Simulation summary

| compound | symmetry | case | theory | result |
|---|---|---|---|---|
| In3Al3P5As | P3m1 | - | DFT (PBEsol) | polycrystalline shear wave velocity 3.029 km s⁻¹; Debye temperature derived from elastic moduli 352.6 K |
| Cr3WSb8 | P422 | under biaxial strain of -3.6% in the (110) plane | optPBE-vdW | density of states N(E) averaged over approximately EF ± 0.4 eV 0.675 states/eV per atom; degree of spin polarisation around EF 28.16 %; maximum local spin moment 2.770 Bohr magnetons; E_strain 32.66 meV atom⁻¹; mean biaxial stress (tension positive) -7.067 GPa |
| K2PbSnBi2 | P3m1 | - | DFT-LDA | lowest zone-center optical phonon frequency (negative if imaginary) 27.98 cm-1 |
| NbSi4GeC4 | Cm | - | r2SCAN meta-GGA | density of states N(E) averaged over approximately EF ± 0.2 eV 0.257 states/eV per atom |
| TiAg2 | Cmcm | fixed TiCu2 cell | r2SCAN meta-GGA | density of states N(E) averaged over approximately EF ± 0.2 eV 0.446 states/eV per atom |
| ZrS2Br2 | C2/m | under biaxial strain of +1% in the (001) plane | r2SCAN+D3(BJ)-ATM | calculated E_gap 1.70 eV |
| CaPtLi2 | P4/mmm | fixed CaPtAu2 cell | MACE-MPA-0 (machine-learned potential) | lowest zone-center optical phonon frequency (negative if imaginary) -39.94 cm-1 |
| BaCu3 | R-3m | - | vdW-DF-cx | volume 20.8 A^3/atom |